isolated slab with 8 metal-atom layers built from bulk ferroelectric Pca21 Hf₀.₅Zr₀.₅O₂ in the (011) orientation, polar axis c, Hf and Zr in alternate planes, at -1.5% biaxial strain, with 1 × (OH⁻ added on the positive face and H⁺ added on the negative face) per 36 Å² cell
functional: HSE06 on r²SCAN+rVV10 geometries
remark: not checked against measurements; sensitive to the arrangement of H; the k-mesh can miss a band edge
bulk-referenced electron affinity (positive polarization face): 2.33 eV
bulk-referenced electron affinity (negative polarization face): 1.24 eV

isolated slab with 6 metal-atom layers built from bulk ferroelectric Pca21 HfO₂ in the (100) orientation, polar axis along c, under +3% biaxial strain, clean surfaces
functional: one-shot HSE06 on r²SCAN+rVV10 orbitals and geometries
remark: not checked against measurements; it may have no barrier to the lower form; only metastable; the k-mesh can miss a band edge
electron affinity from the bulk CBM, averaged over both surfaces: 2.54 eV

isolated slab with 12 metal-atom layers built from bulk ferroelectric Pca21 ZrO₂ in the (110) orientation, bare slab, polar direction along c
functional: one-shot HSE06 on r²SCAN+rVV10 orbitals and geometries
remark: not checked against measurements; the k-mesh can miss a band edge
electron affinity from the bulk CBM, averaged over both surfaces: 1.25 eV